First-principles data

r2SCAN predicts that CsKCeI5Br in Cm (2 + 2 superlattice) has a mean separation ⟨d⟩ between cesium and its 12 closest neighbors of 4.181 Å and a mean separation ⟨d⟩ between potassium and its 12 closest neighbors of 4.171 Å.